First-principles data

| Compound | Symmetry | Case | Theory | Result |
|---|---|---|---|---|
| HgZn3S3Se | R3m | - | HSE | calculated smallest direct gap 1.752 eV |
| Mo6Cr7 | R-3m | - | SevenNet-0 (machine-learned potential) | lowest optical phonon at the zone centre (negative if imaginary) 81.03 cm⁻¹ |
| Ni4Al | I4/m | (001) surface, 7.1 Å film | MVS | density of states within about 0.2 eV of the Fermi level 1.585 states/eV per atom |
| CoZrSi$_{3}$ | Cmmm, no. 65 | (100) surface, film thickness 7.6 Å | GGA-PBEsol | surface energy 2.07 J/m2 |